DFT results

At the PBEsol+DMFT level, tetragonal Fe₃Al (I4/mmm, no. 139) (-3% (001) biaxial strain, out-of-plane dimension fixed) shows a largest lasting moment of a d shell in the paramagnet of 2.092 μB and a largest instantaneous moment of a d shell of 2.455 μB.

At the PBEsol+DMFT level, Ni4ZnGaN2 (P-6m2) shows a largest lasting moment of a d shell in the paramagnet of 0.171 μB, a largest instantaneous moment of a d shell of 1.120 μB and a mass enhancement of the quasiparticles of 1.378.

According to PBEsol+DMFT, cubic Co₂₁Ga₂B₆ (Fm3̄m, no. 225) has a largest lasting moment of a d shell in the paramagnet of 0.634 μB, a largest instantaneous moment of a d shell of 1.612 μB and a mass enhancement of the quasiparticles of 1.774.

At the PBEsol+DMFT level, tetragonal Nb₂RuCo₃Si₄ (P4̄m2, no. 115) (under 15 GPa) shows a largest lasting moment of a d shell in the paramagnet of 0.083 μB, a largest instantaneous moment of a d shell of 1.724 μB and a mass enhancement of the quasiparticles of 1.162.

According to PBEsol+DMFT, trigonal VSn₂PtSe₈ (P3m1, no. 156) (uniaxial [0001] strain of +1.6%, laterally clamped) has a largest lasting moment of a d shell in the paramagnet of 1.615 μB, a largest instantaneous moment of a d shell of 2.233 μB and a mass enhancement of the quasiparticles of 2.714.

According to PBEsol+DMFT, hexagonal Nb₂V₃N₅ (P6̄m2, no. 187) has a largest lasting moment of a d shell in the paramagnet of 0.075 μB, a largest instantaneous moment of a d shell of 1.676 μB and a mass enhancement of the quasiparticles of 1.179.

At the PBEsol+DMFT level, hexagonal Co₃Ni (P6₃/mmc, no. 194) (under 8 GPa) shows a largest lasting moment of a d shell in the paramagnet of 0.782 μB, a largest instantaneous moment of a d shell of 1.599 μB and a mass enhancement of the quasiparticles of 2.208.

According to PBEsol+DMFT, tetragonal BaVO₂H (P4/mmm, no. 123) (in the SrVO₂H lattice) has a largest lasting moment of a d shell in the paramagnet of 1.828 μB, a largest instantaneous moment of a d shell of 2.197 μB and a mass enhancement of the quasiparticles of 5.841.